DFT results

At the r²SCAN with a full core hole level, an O atom (neighbours Zn at 1.88 Å (which has 4 O), Ga at 1.93 Å (5 O), Zn at 1.93 Å (4 O)) in a-InGaZnO4 obtained at a quenching rate of 3 K ps⁻¹ (undefected host, quenched structure no. 3, broadening width 1 eV, energies corrected to reproduce the experimental peak in ZnO) (remark: not checked against measurements; a learned potential made the glass) shows an O K-edge XANES peak height (absolute cross section, peak 1 of 4) of 1.15 Mb, an oxygen K-edge photoabsorption cross section at peak 2 of 4 of 0.71 Mb, an O K-edge absorption cross section at the 3rd of 4 peaks of 0.67 Mb and an absolute height of the 4th of 4 oxygen K-edge XAS peaks of 0.51 Mb.